First-principles data

Q: What does r2SCAN on r2SCAN+rVV10 geometries give for intact adsorbed SO2 on H_fcc/Ru(0001) at θ_H = 1 (at a coverage of 0.99/nm²) (remark: a bond of the surface opens)?
A: The electron work function (EWF) with adsorbate is 5.68 eV.